Computed values

Crystal	Symmetry	Case	Theory	Remark	Result	measured
Ba2SrO3	Immm, #71	Sr vacancy	r2SCAN with HSE06 band edges	further charges may be stable	zero-phonon energy for electron capture at a centre of charge -1 2.66 eV; structural relaxation energy after a defect of charge -1 captures an electron 0.57 eV; average phonon energy ⟨ħω⟩ for electron trapping at a defect of charge -1 35 meV; lower bound on the Huang–Rhys factor S for electron capture in charge state -1 16.1; classical barrier height Eb for radiationless electron capture at defect charge -1 1.92 eV; luminescence peak if a centre of charge -1 captures an electron radiatively 2.09 eV	-
BaIn2As2	P2/m	-	r2SCAN+rVV10	-	average volume per atom 29.5 A^3/atom	-
ZnO	F-43m	interstitial O, in the growth that favours it most	r2SCAN with HSE06 band edges	-	E_form (EF at midgap) 3.25 eV	-
Ti2Pt2GaSb	I-42d, #122	(112)-oriented surface, outermost layer GaSb, subsurface 2 Pt, from the bulk band edges	DFT (r2SCAN)	-	ionization energy 5.10 eV	-
BaLaPd4Sn2	P-6m2, #187	(10-11)-oriented surface, outermost layer Pd, subsurface Sn	DFT (r2SCAN)	-	workfunction 3.93 eV	-
beta-Y(BH4)3	-	Be dopant on a B site, host decomposition products as atomic reservoirs	r2SCAN with HSE06 band edges	-	E_form (EF at midgap) 1.21 eV	-
3R beta-CuSCN	-	Cu vacancy, host decomposition products as atomic reservoirs	r2SCAN with HSE06 band edges	further charges may be stable	E_form (EF at midgap) -0.93 eV	-
beta-Sn	I41/amd	(110) surface, ending in half a plane of Sn over Sn	DFT (r2SCAN)	-	surface energy σ 0.58 J/m²	Sn (I41/amd): mean surface energy = 0.685 J/m² (in Sn vapour, wire stretching)